AgScSe2 in P-3m1, at 3 GPa by DFT-LDA (remark: doubtful: the gap is so narrow that the bands may be crossed or inverted) → calculated band gap Eg 0.1 eV
Li2BaSe2 in I4/mmm by GGA-PBEsol → Debye temperature derived from elastic moduli 273.3 K
ordered In0.2Al0.8P in Cm by SevenNet-l3i5 (machine-learned potential) → Hill-averaged shear modulus GH 38.83 GPa, Young's modulus (Voigt–Reuss–Hill average) 99.38 GPa, largest normal-mode wavenumber at the simulation cell's Brillouin-zone center 404.5 cm^-1, VRH Poisson's ratio 0.280, Vickers hardness HV from an empirical formula 5.863 GPa, longitudinal sound velocity vl (polycrystalline) 6.648 km s⁻¹
Mo3S4SeTe in Cm by GFN1-xTB (tight binding) (remark: doubtful: it relaxed to a cell whose proportions differ from the given one's by over 8%) → CBM effective mass 1.00 mₑ
Ag2SrSe2 in I4/mmm by r²SCAN+D3(BJ) (remark: doubtful: it includes the strain energy of another functional's geometry) → enthalpy of formation -1.0 eV per atom
MnCuGdGe2 in I-4m2, -3.6% biaxial strain in the (100) plane, other dimensions held by GGA-PBEsol → net magnetization 2.0 μB per atom
RhBa2 in Fm-3m by optPBE-vdW → min. optical phonon freq. at Γ (imag. as negative) 79.82 cm^-1
ordered Ta0.5Nb0.5Al2 in F-43m by OFR2 → electronic DOS in a window of about ±0.2 eV centered on the Fermi energy 0.648 states/eV per atom
GaAu5Sb in P4/mmm by GGA-PBEsol → enthalpy of formation 0.0 eV per atom
Mg4NiGa in I422 by HSE → calculated band gap Eg 0.0 eV
Ti2NbMoAl4 in Pmmm by TM (remark: doubtful: it includes the strain energy of another functional's geometry) → enthalpy of formation -0.3 eV per atom
InIr2Mg in P4/mmm by TPSS → electronic DOS in a window of about ±0.2 eV centered on the Fermi energy 0.295 states/eV per atom, Fermi-surface average of vF 8.328 10⁵ m/s